Ce-doped polar orthorhombic ZrO₂ (Pca2₁) with Ce on 6.25% of cation sites, single-domain (001) epitaxial film at -1% in-plane biaxial strain, single Zr₃₀Ce₂O₆₄ SQS, 1 ∥ long axis, 3 ∥ polarization defined relative to the fluorite phase | r2SCAN meta-GGA (remark: not checked against measurements) | elastic tensor component C11: 384 GPa | elastic tensor component C22: 387 GPa | elastic tensor component C33: 390 GPa | elastic tensor component C23: 138 GPa | elastic tensor component C13: 120 GPa | elastic tensor component C12: 162 GPa
SiH₃Cl_ad on the Si-terminated (112) facet of tetragonal MoSi₂ in the presence of 16.9 preadsorbed silicon atoms per nm², periodic surface cell of 1.24 square nanometres | rev-vdW-DF2 (remark: the surface itself rearranges; the layer rearranges into a lower form than its reference; the layer has a lower arrangement that the search missed) | d_Si–H of the adsorbed species: 1.49 Å | d_Si–Cl of the adsorbed species: 2.08 Å
amorphous InGaZnO_x (In/Ga/Zn molar ratio 1/3/2), O atom (bonded to 2 Ga and 1 Zn; 2.51 Å from the defect) at an O vacancy holding two H (charge 0; as two H on metals; the missing O was bonded to 1 In, 1 Ga and 2 Zn; nearest metals Zn at 1.7 Å, Ga at 1.9 Å, Zn at 2.3 Å, In at 2.4 Å and Zn at 3.5 Å) | HSE06 on r²SCAN geometries (remark: such values missed their lab check; a learned potential made the glass) | ¹⁷O QCC (C_Q): 4.28 MHz
gaseous GaCl2, name: gallium dichloride | CCSD(T)//ωB97X-D3(BJ) (remark: not checked against measurements) | first vertical ionization energy: 9.28 eV | adiabatic ionization energy: 8.12 eV | electron affinity (vertical): 2.49 eV | adiabatic electron affinity (AEA): 3.10 eV | vertical detachment energy of the anion: 3.72 eV
missing O atom near the interface of an Al₂O₃ film on Al₀.₂₅Ga₀.₇₅N(0001), 0.8 Å into the amorphous Al2O3 from interface 1, the Ga face, (0001), of Al0.25Ga0.75N against Al2O3, total charge 0, reaction: the O vacancy + H2 → 2 H on its cations | r²SCAN + transition-state theory with a kT/h prefactor (remark: one path at one site in one model; an end point may not be fully relaxed; more than one step, with one saddle converged; the path dips below its end; the products have a lower arrangement; not checked against measurements) | log10 k_−1 (k_−1 in s⁻¹, reverse step, ZPE-corrected) at 125 °C: 3.2 | log10 k_−1 (k_−1 in s⁻¹, reverse step, ZPE-corrected) at 400 °C: 7.4
Y-doped antipolar orthorhombic Pbca ZrO₂ with 12.5% Y on the cation sites and 3.12% charge-compensating O vacancies on the O sites, zero stress, one Zr₂₈Y₄O₆₂ special quasirandom structure (SQS) | r2SCAN meta-GGA (remark: not checked against measurements; a more distorted form of the stress-free polar phase is lower) | E − E_Pca2_1: -15.1 meV per formula unit
vacancy-compensated Sr-doped Hf₀.₅Zr₀.₅O₂ (monoclinic, P21/c) with 6.25% Sr on cation sites and 3.12% vacancies on O sites, Hf₁₅Zr₁₅Sr₂O₆₂ SQS supercell, one configuration, matched to the polar phase's (111) plane at 0% biaxial strain, own lowest-energy orientation | r²SCAN+rVV10 (remark: the monoclinic phase is strongly distorted) | unit-cell volume per cation site: 35.75 Å³ | σ∥ (mean in-plane stress, tensile positive): 2.6 GPa
(001)-oriented ferroelectric PbTiO₃ film (P4mm) sandwiched between short-circuited TiN(001) electrodes, 17 cation planes thick, ending in PbO, rock-salt TiN strained to fit the film, abrupt single-domain model, planes counted from the interface that the polarization points away from | r²SCAN+rVV10 (remark: not checked against measurements; the electrode is strained by up to 8.1%) | DOS at the Fermi level in cation layer 1: 0.095 per eV per cation | DOS at the Fermi level in cation layer 2: 0.49 per eV per cation | DOS at the Fermi level in cation layer 3: 0.0090 per eV per cation | DOS at the Fermi level in cation layer 4: 0.34 per eV per cation | DOS at the Fermi level in cation layer 5: 0.0027 per eV per cation | DOS at the Fermi level in cation layer 6: 0.20 per eV per cation